Q: What does DD-PBE0 on HSE06 geometries give for a defect pair of the N interstitial and a substitutional C atom in Si (charge 0, spin 1/2, about C1 symmetry, nucleus: Si with 4 Si at 2.32 to 2.41 Å, 2.37 Å from the atom with the most spin)?
A: The net spin on the atom (in its Voronoi cell) is 0.043 electrons.

Q: What does HSE06 give for the Fe interstitial in beta-Si3N4 (charge +2, spin 2, about Ci symmetry, nucleus: Si with 4 N at 1.70 to 1.77 Å, 2.84 Å from the atom with the most spin, mean of 2 alike)?
A: The net spin on the atom (in its Voronoi cell) is 0.000 electrons and the net p spin on the atom (in its PAW sphere) is -0.001 electrons.

Task: estimate the PBEsol on HSE06 geometries result for Ta incorporated on the Hf sublattice in monoclinic HfO2 (charge 0, spin 1/2, about C1 symmetry, nucleus: Ta with 7 O at 2.01 to 2.22 Å, part of the defect and with the most spin).
Answer: net spin on the atom (in its Voronoi cell) 0.556 electrons

Task: estimate the DD-PBE0 on HSE06 geometries result for P on Si's site next to a vacancy of Si in 4H-SiC (P63mc) (4H polytype, charge 0, spin 3/2, on the hexagonal site of Si and the quasi-cubic site of Si, about Cs symmetry, nucleus: Si with 4 C at 1.84 to 1.91 Å, 1.84 Å from the atom with the most spin, mean of 2 alike).
Answer: net spin on the atom (in its Voronoi cell) 0.012 electrons

Q: What does DD-PBE0 on HSE06 geometries give for Nb incorporated on the Si sublattice in low quartz (SiO2) (charge 0, spin 1/2, about C2 symmetry, nucleus: Nb with 4 O at 1.89 to 1.90 Å, part of the defect and with the most spin)?
A: The net spin on the atom (in its Voronoi cell) is 0.783 electrons.

Task: estimate the PBEsol on HSE06 geometries result for La on Zr's site in HfZrO4 (Pc) (polar orthorhombic phase, Hf and Zr in alternate (001) planes, charge 0, spin 1/2, about C1 symmetry, nucleus: Hf with 7 O at 2.02 to 2.27 Å, 4.02 Å from the atom with the most spin) (remark: a lower, rearranged state exists).
Answer: net spin on the atom (in its Voronoi cell) 0.007 electrons

Q: What does HSE06 give for Rh on Ga's site in InGaZnO4 (P2/m) (Ga and Zn ordered in rows, charge +1, spin 1/2, about Cs symmetry, nucleus: Rh with 5 O at 1.86 to 2.05 Å, part of the defect and with the most spin)?
A: The net spin on the atom (in its Voronoi cell) is 0.652 electrons, the net s spin on the atom (in its PAW sphere) is 0.001 electrons, the net p spin on the atom (in its PAW sphere) is 0.014 electrons, the net d spin on the atom (in its PAW sphere) is 0.622 electrons and the net f spin on the atom (in its PAW sphere) is 0.001 electrons.